Crystal & Space group & Case & Method & Result \\
\hline
A15 V$_{3}$Ir & - & Rh$_{Ir}$ defect, substituted fraction x = 1/8 & PBEsol & substitution energy 0.66 eV \\
Zr4AlN2 & Cmcm & P substituting for N, 12.5% P & r2SCAN & density of electronic states g(E) within roughly 0.4 eV on either side of the Fermi level 0.403 states/eV per atom \\